Crystal, System, Functional, Polar angle θ of the displacement relative to c (defect Si) [degrees]
GaN, "complex formed by substitutional silicon on the gallium site and substitutional manganese on the gallium site, charge +1, Cs symmetry, local vibrational mode: the 8th highest of 8, in a phonon gap", r2SCAN, 57